Computed values

crystal	symmetry	system	functional	result
Cu2CSe3	Imma, #74	-	r2SCAN+rVV10	volume 19.1 Å³/atom
Mn2Cu	I4/mmm, #139	-	r2SCAN	formation energy -0.12 eV/atom
rhombohedral boron carbide (02-21) surface	R-3m, #166	-	r2SCAN	surface energy 3.26 J/m2
Ca4Y2Mn3Al9 (110) surface	C2/m, #12	-	r2SCAN	surface energy 1.14 J/m2
copper aluminate	P4_2/mcm, #132	-	r2SCAN+U+rVV10	shear modulus 38 GPa; Young's modulus 104 GPa
Hf4CrGa3N	P-31m, #162	-	r2SCAN	density 11.32 g/cm³; energy above competing phases -6 meV/atom; cohesive energy 5.53 eV/atom; states at Fermi level 0.25 per eV per atom
AlGe5	Pmma, #51	no spin	r2SCAN	density 4.93 g/cm³; cohesive energy 3.78 eV/atom; states at Fermi level 0.086 per eV per atom
CuFeRh2O5	P6_3/mmc, #194	-	r2SCAN+U	magnetisation with spins free to turn 0.00 T; net moment per magnetic atom with spins free to turn 0.00 μB
CuMoS2	P2_1/c, #14	-	r2SCAN+rVV10	density 5.68 g/cm³; energy above competing phases 34 meV/atom; cohesive energy 4.78 eV/atom; states at Fermi level 0.10 per eV per atom
NaMgSiF7	Imma, #74	-	r2SCAN	density 2.73 g/cm³; energy above competing phases 24 meV/atom; cohesive energy 4.86 eV/atom
Cs3AgO	P6_3/mmc, #194	-	r2SCAN	net magnetic moment 0.00 μB/atom
Bi3Te4	R-3m, #166	-	r2SCAN+rVV10	formation energy -0.19 eV/atom